According to rev-vdW-DF2, surface-bound CO on the mixed Si/Ti-terminated (0001) plane of Ti5Si3 (1.44 nm² surface supercell) (remark: not checked against measurements) has an integral adsorption energy per adsorbate at 2.8 nm⁻² (negative if bound) of -2.21 eV and an integral adsorption energy per adsorbate at 4.2 nm⁻² (negative if bound) of -1.84 eV.